DFT results

With HSE12s, we obtain for a (110) film of NbPd2 (about 9 Å thick, with Ta for the outermost Nb) a calculated band gap of 0.00 eV. Calculations on tetragonal GaIr4MoRh2 (P4/mmm) with PET-MAD-S 1.6 (machine-learned potential) yield an elastic Debye temperature of 409.0 K. With PBEsol, we obtain for the (11-20) surface of AuCoO2 (R-3m) (10.0 Å film) (remark: doubtful) a work function of 4.85 eV. With r2SCAN+D3(BJ), we obtain for a sheet of P2S3 (Pmn21) (3 layers) a cleavage energy of 0.22 J/m². Calculations on the monoclinic Ba4Br4Ge(110) surface (C2/m) (13.5 Å thin film) with HSE06 yield an electron affinity of 1.96 eV. Calculations on monoclinic CdHgSe5Te3Zn6 (Cm) with HSE06 (remark: doubtful: it includes the strain energy of another functional's geometry) yield an energy of mixing from CdHgZn6Te8 and CdHgZn6Se8 in the Cm structure of 24.66 meV/atom. Calculations on tetragonal Au4Nb (I4/m) with LDA yield a calculated band gap of 0.00 eV. With r2SCAN+D3(BJ)-ATM, we obtain for the (110) surface of MgZrPd2 (Fm-3m) (11.4 Å film) a work function of 3.88 eV. With PET-OMat-S (machine-learned potential), we obtain for Cu substituting for Pt in Ir3Pt (I4/mmm) (1 in 8) a substitution energy of 0.17 eV. With PBEsol, we obtain for a (110) film of InPdPtY (ca. 12 Å thick, outermost indium exchanged for cadmium) a mean distance to the nearest neighbour of 2.816 Å, a height between the outermost atoms of 9.601 Å and a distance from a replaced site to the nearest atom of the rest of the film of 2.848 Å. With TPSS, we obtain for triclinic Ir4N3P5 (P1) (remark: doubtful: it includes the strain energy of another functional's geometry) an energy of mixing from IrN2 and IrP2 in the P21/c structure of 80.31 meV/atom. With optB88-vdW, we obtain for the tetragonal Ga2Rh2Sr(100) surface (P4/nmm) (4.3 Å thin film) a work function of 3.32 eV. Calculations on tetragonal CuH2K (I-42d) with PBEsol yield a hole mass (harmonic mean over directions) of 0.605 m_e, a shear modulus (Hill average) of 16.34 GPa, a Young's modulus (Hill average) of 42.44 GPa, an elastic constant C11 of 72.50 GPa, an elastic constant C12 of 11.19 GPa and an elastic constant C13 of 26.33 GPa. Calculations on an Y-for-Ca substitution (Y_Ca) in triclinic Al3CaGe (P1) (1 in every 5 substituted) with r²SCAN (remark: doubtful: it includes the strain energy of another functional's geometry) yield a substitution energy of -0.13 eV. With HSE06, we obtain for a neutral missing Ti atom (v_Ti) in cubic O4TiZn2 (Fd-3m) (28-atom simulation cell, with respect to the elemental phases) (remark: doubtful: it includes the strain energy of another functional's geometry) a defect formation energy of 15.74 eV. Calculations on a neutral missing Co atom (v_Co) in tetragonal AlCoCu6 (P4/mmm) (32 atoms/cell) with HISS (remark: doubtful) yield a net spin moment of the cell of 1.875 μB. Calculations on monoclinic AsGa3P2 (C2/m) with DD-RSH-CAM yield a calculated widest gap near the Fermi level of 1.036 eV and a calculated gap between filled and empty levels of 1.036 eV. Calculations on hexagonal close-packed Li with WC yield a density of states within about 0.4 eV of the Fermi level of 0.480 states/eV per atom. With BEEF-vdW, we obtain for a neutral missing Cu atom (v_Cu) (4-fold site) in orthorhombic CaCuO2 (Cmmm) (32 atoms/cell) a density of states within about 0.4 eV of the Fermi level of 0.292 states/eV per atom. With GAM, we obtain for a neutral In-on-Zn antisite defect (In_Zn) in trigonal AgInZn (P3m1) (27-atom simulation cell, with respect to the elemental phases) (remark: doubtful: it includes the strain energy of another functional's geometry) a defect formation energy of 0.32 eV. Calculations on the tetragonal Au4Ni(101) surface (I4/m) (10.0 Å thin film) with AM05 (remark: doubtful: it includes the strain energy of another functional's geometry) yield a surface energy of 1.70 J/m². With r²SCAN, we obtain for the (111) surface of Ti3Ga (Pm-3m) (9.2 Å film) a surface energy of 2.00 J/m². With HISS, we obtain for a neutral Se-on-S antisite defect (Se_S) (site 2 of 2) in trigonal S2Se6Sn3Ti (P3m1) (36 atoms/cell) a calculated widest gap near the Fermi level of 1.063 eV and a calculated gap between filled and empty levels of 1.063 eV. With PBEsol, we obtain for a neutral missing Cs atom (v_Cs) in tetragonal AuBr4Cl2Cs2Cu (I4/mmm) (30-atom simulation cell, with respect to the elemental phases) (remark: doubtful) a defect formation energy of 4.65 eV.